When the point defect Va_Zn in ZnO (charge -1, spin 1/2, about Cs symmetry, nucleus: Zn with 4 O at 1.92 to 2.01 Å, 2.01 Å from the atom with the most spin) is calculated with DFT-HSE06 (remark: the isotropic part lacks core polarization), the isotropic hyperfine coupling constant of ⁶⁷Zn is -17.7 MHz and the b(⁶⁷Zn) (hyperfine convention A∥ = a + 2b) is 2.20 MHz.